Computed values

1. gas-phase dissociative ionization e⁻ + iPrNH2 → iPr + NH2⁺ + 2 e⁻, parent molecule: isopropylamine: ωB97M-V//ωB97X-D3(BJ) thermochemical onset at 0 K 14.70 eV
2. bare Mo(110) versus AlN(0001), with NH2 on three in four of the top Al atoms and NH3 on the rest, initial uptake of MoCl5 after the inhibitor bis(dimethylamino)dimethylsilane (100 Pa; a layer with a one-molecule gap in each cell wherever it stays), precursor at 10 Pa: transition-state theory on r²SCAN+rVV10 (no better than guessing on published processes) (remark: this method missed its lab check on sticking probabilities; first steps on ideal surfaces, not a film's selectivity; this approach missed its lab check on selectivity; uptake on AlN may be too low; uptake on Mo(110) is rough) log10 of the uptake rate ratio of Mo(110) to AlN at 250 °C 3.2, log10 of the uptake rate ratio of Mo(110) to AlN at 400 °C 3.6, log10 of the uptake rate ratio of Mo(110) to AlN at 550 °C 3.8
3. W(C6H6)2/SiCl4/H2 thermal ALD of WSi2 (dosed in that order) on Si-terminated t-WSi2(112) (t = tetragonal), doses: 10 Pa for 2 s then 100 Pa for 10 s then 100 Pa for 10 s, with 5 s purges: a mean-field microkinetic model on r²SCAN+rVV10//rev-vdW-DF2 (worse than guessing on published processes) (remark: this model missed its lab check; the model has no sink for the precursor's carbon, so any that stays limits growth; some by-products' volatility is assumed; no growth of WSi2, with solid SiC favoured; that may be false, as this functional puts deposition too far uphill) net Si GPC at 300 °C 0.00 atoms/nm², net W GPC at 300 °C 0.00 atoms/nm²
4. In-Zn-O in the amorphous phase (In:Zn at. ratio 1:1), O atom (bonded to 3 In; 3.55 Å from the defect) at an O vacancy holding two H (charge +2; as one H on metal and a hydroxyl; the missing O was bonded to 4 In; nearest metals In at 2.0 Å, In at 2.1 Å, In at 2.4 Å, In at 2.6 Å and In at 3.5 Å): DFT-r2SCAN (remark: such values missed their lab check; a learned potential made the glass) oxygen-17 quadrupolar coupling C_Q 4.99 MHz, electric field gradient asymmetry parameter 0.21
5. amorphous 1:3:6 indium-gallium-zinc oxide, Ga atom (bonded to 4 O; 3.88 Å from the defect) at interstitial H (charge -1; as a hydroxyl; nearest metals Zn at 2.3 Å, Zn at 2.4 Å, Ga at 2.4 Å, Zn at 2.7 Å and Zn at 2.9 Å): DFT-r2SCAN (remark: such values missed their lab check; a learned potential made the glass; metals trap two of the electrons, and in HSE06 such forms are almost never as stable as charge +1) gallium-71 quadrupolar coupling C_Q -11.9 MHz, electric field gradient asymmetry parameter 0.62
6. adsorbed Ru cluster of size n = 2 on Mo(110), lowest form found, unreacted with the surface: r²SCAN+rVV10 (remark: this method missed its lab check) average adatom–adatom binding energy per atom of the cluster, isolated-adatom reference (positive = attractive) -0.01 eV, dissociation energy for loss of one atom as an isolated adatom -0.03 eV, E_f/atom, referenced to the bulk metal 0.48 eV, energy released per atom on forming the adsorbed cluster from free gas-phase atoms (positive if exothermic) 6.19 eV
7. ZrSiO4 (space group I41/amd), F on O's site next to interstitial H, charge -1, C1 symmetry, local vibrational mode: the highest of 4, mainly a stretch of Si-H: HSE06 at r²SCAN's lattice harmonic frequency 2313 cm^-1
8. alpha-Si3N4 (space group P31c), interstitial As: DFT-HSE06 (remark: a lower state may be missing; a further charge may be stable; this method missed its lab check) maximum stable charge state 3 e, lower end of the stable charge-state range -3 e
9. the gas-phase protolysis HfCl4 + HCOOH → Hf(HCOO)Cl3 + HCl: r²SCAN-D4//ωB97X-D3(BJ) (remark: the same calculation in ωB97M-V missed its lab check on activation energies) ΔH‡ (298 K, singlet path, vs. separated reactants) 3.4 kJ mol⁻¹
10. transition state of the gas-phase protolysis CoCp(CO)2 + CH3OH → Co(CH3O)(CO)2 + CpH, triplet path: ωB97X-D3(BJ) r(H–C) for the bond being formed 1.22 Å, MBO(H···C) for the bond being formed 0.67
11. Ge(001)-(2×1) with all other surface sites capped by H, reaction Si3H8(g) → Si2H5* + SiH3* (dissociative adsorption) at the two atoms of one dimer (bare Ge and bare Ge), 2.56 nm² cell: r²SCAN+rVV10 (remark: this method missed its lab check on barriers; one fragment hasn't reached its own site) activation barrier relative to the adsorbed state 0.31 eV, ΔETS with reactants at infinite separation as reference -0.21 eV, overall energy barrier (largest rise from any state to a later one) 0.31 eV
12. Rh–Re pair (neutral atoms, isolated), lowest electronic state found, head-on collision, by centre-of-mass energy: scalar-relativistic ωB97M-V (remark: not checked against measurements; lacks spin-orbit coupling, which matters here) turning-point distance for a collision energy of 1 eV 1.822 Å, turning-point distance for a collision energy of 3 eV 1.732 Å, turning-point distance for a collision energy of 10 eV 1.570 Å, turning-point distance for a collision energy of 30 eV 1.392 Å, turning-point distance for a collision energy of 100 eV 1.167 Å
13. H loss from CHCHCCHCHC* to give CCHCHCCHC* and H* on Si-terminated C49-TiSi2(021) (a axis shortest, b axis longest): r²SCAN+rVV10//rev-vdW-DF2 (remark: not checked against measurements; the surface itself rearranges) energy change of the surface reaction, each species adsorbed on its own 0.45 eV
14. amorphous 3:1:2 indium-gallium-zinc oxide, O atom (bonded to 1 Ga and 3 Zn; 3.49 Å from the defect) at interstitial H (charge -1; as a hydroxyl; nearest metals Zn at 2.2 Å, In at 2.5 Å, In at 2.7 Å, Ga at 3.3 Å and Ga at 3.3 Å): LAK on r²SCAN geometries (remark: such values missed their lab check; a learned potential made the glass; the structure isn't a minimum in HSE06; it may ionize in a larger cell; metals trap two of the electrons, and in HSE06 such forms are almost never as stable as charge +1; includes a lasting rearrangement of the glass) oxygen-17 quadrupolar coupling C_Q 3.14 MHz
15. wurtzite AlN with La on 25% of the cation sites, with the dopants filling whole columns along c, stress-free, Al36La12N48 cell, lowest unconstrained path found for polarization reversal in 48 formula units: DFT-r2SCAN (remark: not checked against measurements) polarization switching barrier 61.1 meV per formula unit
16. initially bare wurtzite ZnO(10-10), after replacing 4.5 O per nm² by 2 Cl each, 1.34 nm² cell: rev-vdW-DF2//r²SCAN+rVV10 (remark: a rebuilt layer, which a real surface needn't reach) vacuum level shift relative to the unmodified surface, referenced to the electrostatic potential deep in the slab 0.61 eV
17. the gas-phase dissociative electron attachment e⁻ + Ta(NEtMe)3 → Ta(NEtMe)2 + NEtMe⁻: ωB97M-V//ωB97X-D3(BJ) (remark: not checked against measurements) thermochemical onset at 0 K 3.05 eV
18. Li/P co-substituted wurtzite AlN with cation-site fractions of 12.5% Li and 12.5% P, stress-free, one quasi-random Al36Li6P6N48 cell: DFT-PBEsol √(C33^D/ρ) 9.22 km s⁻¹
19. the gas-phase dissociative electron attachment e⁻ + CoCp(CO) → Co(CO) + Cp⁻: CCSD(T)//ωB97X-D3(BJ) (remark: not checked against measurements; some of this molecule's thresholds have a large triples correction) thermochemical onset at 0 K 2.38 eV
20. acetylacetone dissociation (Hacac* → acac* + H*) on Rh(111), Hacac: acetylacetone (enol), acac: acetylacetonate: rev-vdW-DF2 dTS(O-H), breaking bond 1.39 Å, transition-state imaginary-mode wavenumber with immobile slab atoms, sign dropped 1100 cm^-1, transition-state net Bader charge of the adsorbate -0.57 e, ΔZPE‡ (forward) -0.19 eV
21. nitrogen dangling bond (two silicon neighbors) with added hydrogen close to the interface between Si4O5N2 and (001) silicon, 4.5 Å into the amorphous Si4O5N2 from interface 2: HISS (remark: one site in one model; a lower structure may be missing; not checked against measurements) binding energy of H relative to a free H atom (positive if bound), charge state 0 before and after binding 5.06 eV, E_bind (isolated H atom reference, EF = E_VBM(Si), > 0 if bound) 5.00 eV, hydrogen binding energy referenced to the free atom for a Fermi level in the middle of the silicon band gap (positive when bound) 4.30 eV, binding energy relative to an isolated H atom with the Fermi level at the Si conduction band minimum (positive = bound) 3.59 eV
22. gas-phase reaction Ru(CO)4(NCMe) → Ru(CO)4 + MeCN, NCMe: acetonitrile: a collision-limit estimate on ωB97M(2)//PBE0-D3(BJ) (remark: not checked against measurements) common logarithm of an upper bound on the high-pressure-limit rate constant in s⁻¹ at 200 °C 8.2, common logarithm of an upper bound on the high-pressure-limit rate constant in s⁻¹ at 300 °C 9.9, common logarithm of an upper bound on the high-pressure-limit rate constant in s⁻¹ at 400 °C 11.1
23. dissociative (e,2e) ionization of gas-phase SbO2(OH) to OH⁺ and neutral SbO2: ωB97M-V//ωB97X-D3(BJ) (remark: not checked against measurements) thermochemical onset at 0 K 15.68 eV
24. Al–S pair (neutral atoms, isolated), lowest electronic state found, classical scattering by the repulsive part of the potential, by centre-of-mass energy: scalar-relativistic PBE0 (remark: not checked against measurements) MTCS at 100 eV 2.86 Å², MTCS at 300 eV 1.51 Å², MTCS at 1000 eV 0.696 Å², MTCS at 3000 eV 0.280 Å²
25. first transition state in the aqueous oxidation of the Si-Si bond of Si(SiH3)F2-SiH3 (a cluster model of silicon) by Cl2, 3 further explicit waters, etchant at 1 mol/L, multistep oxidation; at this point: Si-O forms and H transfer: ωB97M-V/SMD//B3LYP-D4 Si–Si(leaving group) Wiberg bond index 0.90, IAO atomic charge at the Si centre 1.18 e, intrinsic atomic orbital (IAO) charge of the departing silicon 0.29 e, Wiberg bond order of the Si–O bond being formed 0.38
26. HBr adsorbed on the bare (0001) facet of Ti, coverage 0.84 per nm², intact: rev-vdW-DF2 (remark: the same calculation in r2SCAN+rVV10 missed its lab check; the program warned about an electronic state; at best metastable, as a reacted form is lower in r2SCAN+rVV10) energy of adsorption, negative when adsorption is favorable -0.46 eV
27. Si(111), with one H on each top Si atom, etch step Cl(g) → Cl (on the site's own Si), with none of the surface's bonds parted (the first reaction of Cl• near the Si-Si back bond of (*Si)3SiCl), 1.15 nm² cell: r²SCAN+rVV10 (remark: this method missed its lab check on barriers; a barrierless path may exist; a structure isn't fully relaxed; another bond may react more easily; its electronic state is in doubt; semilocal DFT tends to lower or remove radicals' barriers; the etchant has already bound at the start; the saddle may be that of another motion) activation barrier from the start of the path 0.31 eV
28. amorphous In-Zn oxide (In:Zn = 1:3), metal with a share of the trapped electrons at an O vacancy holding one H (charge -1; with two electrons trapped on metals): HSE06 on r²SCAN geometries (remark: such values missed their lab check; a learned potential made the glass; most sites may ionize in a larger cell; some sites include a lasting rearrangement of the glass; most sites are probably less stable than at charge +1) mean abs(C_Q) of ⁶⁷Zn for 10 sites with Zn as that atom 28.9 MHz, lowest absolute value of C_Q(⁶⁷Zn) across 10 Zn-occupied sites 15.5 MHz, ⁶⁷Zn NMR quadrupolar coupling magnitude abs(C_Q), highest of 10 Zn sites 45.6 MHz, standard deviation (1σ) of the magnitude of the ⁶⁷Zn quadrupolar coupling constant C_Q over 10 Zn sites 11.4 MHz, size of the quadrupole coupling C_Q of ⁶⁷Zn (mean over the 4 sites where it's bonded to 2 O) 41.2 MHz, size of the quadrupole coupling C_Q of ⁶⁷Zn (mean over the 6 sites where it's bonded to 3 O) 20.6 MHz
29. orthorhombic Pca2_1 HfO2 with Y and Ti on 12.5% and 6.25% of the cation sites and compensating V_O on 3.12% of the O sites, stress-free, one quasi-random Hf26Y4Ti2O62 cell, single domain, axis 1 the long one and 3 along the polarization as counted from fluorite: DFT (LDA) (remark: not checked against measurements; the polar phase is strongly distorted) piezoelectric constant e33 -0.65 C/m², piezoelectric constant e31 -0.31 C/m², piezoelectric constant e32 -0.56 C/m², piezoelectric constant e15 0.09 C/m², piezoelectric constant e24 0.79 C/m²
30. tetragonal polymorph of ZrO2 (P42/nmc) with 6.25% of its cations replaced by Sr, one cation plane normal to the polar phase's b axis being filled before the adjacent one is started, and 3.12% of its O sites left vacant to balance the charge, stress-free, Zr30Sr2O62 cell: DFT-PBEsol (remark: the same calculation in r2SCAN+rVV10 missed its lab check) ⟨ε^S⟩, static relative permittivity 36.9, smallest principal value of εr^S (static) 32.4, middle eigenvalue of the static dielectric tensor at fixed strain 37.5, highest principal static k value at fixed strain 41.0
31. amorphous 4:1:1 indium-gallium-zinc oxide, O atom (bonded to 3 In and 1 Ga; 3.22 Å from the defect) at an O vacancy (charge 0; the missing O was bonded to 3 In and 1 Zn; nearest metals In at 1.7 Å, In at 2.1 Å, Zn at 2.3 Å, In at 2.4 Å and Zn at 3.3 Å): DFT-r2SCAN (remark: not checked against measurements; a learned potential made the glass; it may ionize in a larger cell; with the core hole its sign may differ) O 1s binding energy shift without final-state effects, relative to the O average in the defect-free film 0.03 eV, initial-state O 1s core-level binding energy shift relative to the same atom in the defect-free structure -0.15 eV
32. Ga-Zn-O in the amorphous phase (Ga:Zn at. ratio 1:1), Zn atom (bonded to 4 O at 1.93 to 2.04 Å), defect-free, quenched sample 2: HSE06 on r²SCAN geometries (remark: such values missed their lab check; a learned potential made the glass) ⁶⁷Zn quadrupole coupling C_Q (eQV_zz/h) 13.4 MHz